First-principles data

DFT (PBEsol) gives cubic RbCaF₃ (remark: doubtful: two programs disagree under PBEsol) a static k value of 19.3.
DFT (PBE) predicts that Cd3 S2 Se1 (space group P3m1) (+0.75% equibiaxial strain in (0001)) has a harmonic average of the effective mass of holes over crystal directions of 0.315 mₑ, an elastic strain energy of 0.694 meV/atom and a mean in-plane stress σ∥ (positive = tensile) of 0.642 GPa.
HSE06@PBE predicts that Br1 Cl1 Cs2 (space group R-3m) has a theoretical band gap Eg of 5.77 eV.
PET-OMat-S (machine-learned potential) gives Au1 In2 Sb3 (space group Cm) (Cm atomic arrangement) a GH of 5.25 GPa, a Hill-averaged Young's modulus of 15.11 GPa, a Γ-point frequency of the computational cell's topmost phonon branch of 161.9 1/cm, a total-energy difference E − E(ordered Imm2) of -6.927 meV/atom, a Poisson's ratio from the Hill-averaged bulk and shear moduli of 0.439 and a polycrystalline longitudinal sound velocity of 2.743 km/s.